Calculated properties

When the 197Au Mössbauer spectrum of K2AuSb in Cmcm is calculated with r2SCAN+rVV10, the quadrupole splitting (QS) at the Au site is -5.06 mm/s, the principal EFG component Vzz at the Au site is -47.7 ×10²¹ V/m² and the quadrupole asymmetry parameter for gold is 0.06. We ran r2SCAN meta-GGA on the 193Ir Mössbauer spectrum of Ba2IrO5 in Pnma and found that its quadrupole splitting (QS) at the Ir site is -3.28 mm/s, its principal EFG component Vzz at the Ir site is -21.3 ×10²¹ V/m² and its quadrupole asymmetry parameter for iridium is 0.02. We ran r2SCAN meta-GGA on the 197Au Mössbauer spectrum of SrAg2AuIn in Imm2 and found that its quadrupole splitting (QS) at the Au site is -2.14 mm/s, its principal EFG component Vzz at the Au site is -19.5 ×10²¹ V/m² and its quadrupole asymmetry parameter for gold is 0.45. We ran r2SCAN meta-GGA on Ir-193 Mossbauer data on Ga3IrMg2 in R-3m, no. 166 and found that its quadrupole splitting (QS) at the Ir site is 0.19 mm/s, its principal EFG component Vzz at the Ir site is 1.26 ×10²¹ V/m² and its quadrupole asymmetry parameter for iridium is 0.00. When Ir-193 Mossbauer data on Ga2IrLa5 in Pbam, no. 55 is calculated with r2SCAN meta-GGA, the quadrupole splitting (QS) at the Ir site is 5.44 mm/s, the principal EFG component Vzz at the Ir site is 34.1 ×10²¹ V/m² and the quadrupole asymmetry parameter for iridium is 0.46. We ran r2SCAN+rVV10 on Au-197 Mossbauer data on C11H20AuClN2 in C2/c, no. 15 and found that its quadrupole splitting (QS) at the Au site is -7.08 mm/s, its principal EFG component Vzz at the Au site is -66.7 ×10²¹ V/m² and its quadrupole asymmetry parameter for gold is 0.08. We ran r2SCAN meta-GGA on the 193Ir Mössbauer spectrum of Sc6IrAl5 in Cmmm and found that its quadrupole splitting (QS) at the Ir site is 0.96 mm/s, its principal EFG component Vzz at the Ir site is 6.23 ×10²¹ V/m² and its quadrupole asymmetry parameter for iridium is 0.13. When the 197Au Mössbauer spectrum of Na4AgAuAs2 in C2/m is calculated with r2SCAN meta-GGA, the quadrupole splitting (QS) at the Au site is -5.21 mm/s, the principal EFG component Vzz at the Au site is -47.9 ×10²¹ V/m² and the quadrupole asymmetry parameter for gold is 0.40.